Computed values

Calculations on a neutral Ge-on-In antisite in ZnIn2GeO6 in C2/m (40-atom cell) with r2SCAN+SOC yield a computed max. energy gap near E_F of 1.216 eV and a computed electronic gap between occupied and empty levels of 0.000 eV.
Calculations on aluminum-site boron (site 2 of 5) in Ga₃Al₅P₅Sb₃ in Pmm2 (1 in 10) with hybrid DFT (HSE06) yield a computed max. energy gap near E_F of 1.076 eV and a computed electronic gap between occupied and empty levels of 1.076 eV.
Calculations on tungsten molybdenum telluride (W₂MoTe₆) in P3m1 with GW (G0W0@r2SCAN) yield a computed max. energy gap near E_F of 1.270 eV and a computed electronic gap between occupied and empty levels of 1.270 eV.
With hybrid DFT (HSE06), we obtain for copper-site silver in chalcopyrite CuGaTe₂ (1 in 10) a computed max. energy gap near E_F of 1.370 eV and a computed electronic gap between occupied and empty levels of 1.370 eV. Experimentally, undoped CuGaTe2 (chalcopyrite, I-42d) has a band gap of 1.18 eV.
With DFT (PBEsol), we obtain for a neutral phosphorus-site vacancy in Cs₂NiP₂S₆ in P2₁/c (44-atom cell) (remark: doubtful) a computed max. energy gap near E_F of 0.501 eV.
Calculations on neutral selenium on the tellurium site (next to 2 Mo and 1 W) in a sheet of WMo₂Se₃Te₃ (27-atom cell) with hybrid DFT (HSE06) yield a computed max. energy gap near E_F of 1.759 eV and a computed electronic gap between occupied and empty levels of 1.759 eV.
With r2SCAN0, we obtain for a neutral Se vacancy (next to 1 Ag and 3 Cd) in AgCd2GaSe4 in Cm (32-atom cell) a computed max. energy gap near E_F of 1.820 eV and a computed electronic gap between occupied and empty levels of 1.820 eV. Experiment gives undoped AgCd2GaSe4 (phase not stated) a band gap of 1.7 eV (293 K, approximate value).
With hybrid DFT (HSE06), we obtain for InAl₅N₃As₃ in Cm a computed max. energy gap near E_F of 0.422 eV and a computed electronic gap between occupied and empty levels of 0.422 eV.
Calculations on oxygen-site sulfur (4-fold site) in LiScSi₂O₆ in C2/c (1 in 24) with hybrid DFT (HSE06) yield a computed max. energy gap near E_F of 5.816 eV and a computed electronic gap between occupied and empty levels of 5.816 eV.
Calculations on neutral phosphorus on the aluminum site (site 1 of 2) in indium gallium aluminum phosphide (In₃GaAl₂P₆) in Pm (24-atom cell) with HSEsol yield a computed max. energy gap near E_F of 0.378 eV and a computed electronic gap between occupied and empty levels of 0.215 eV.
With hybrid DFT (HSE06), we obtain for tin-site lead (site 2 of 2) in MgGeSn₂O₆ in R3 (1 in 8) a computed max. energy gap near E_F of 1.991 eV and a computed electronic gap between occupied and empty levels of 1.991 eV.
Calculations on neutral magnesium on the selenium site (next to 1 Mg and 3 Zn) in Mg₃Zn₃S₄Se₂ in Cm (36-atom cell) with r2SCAN0 yield a computed max. energy gap near E_F of 2.679 eV and a computed electronic gap between occupied and empty levels of 2.679 eV.
With DD-r2SCANH, we obtain for Sc substituting for Gd in M-type GdTaO4 in C2/c (1 in 4) a computed max. energy gap near E_F of 6.168 eV, a computed electronic gap between occupied and empty levels of 6.168 eV, a net spin magnetic moment per cell of 21 μ_B and a largest on-site spin moment of 6.949 μ_B.
Calculations on B1 PbSe with rVV10 yield a computed max. energy gap near E_F of 0.360 eV and a computed electronic gap between occupied and empty levels of 0.360 eV. Measurements on it find a band gap of 0.26 eV (halite, 298 K).
With r2SCANh, we obtain for gallium-site aluminum (3-fold site) in Mo-Ga compound MoGa₃ in P4₂/mnm (1 in 24) a computed max. energy gap near E_F of 0.615 eV and a computed electronic gap between occupied and empty levels of 0.615 eV.
With hybrid DFT (HSE06), we obtain for aluminum-site cadmium (next to 3 Sb and 1 Se) in Al₅Sb₃Se₃ in Pmm2 (1 in 20) a computed max. energy gap near E_F of 1.136 eV and a computed electronic gap between occupied and empty levels of 0.000 eV.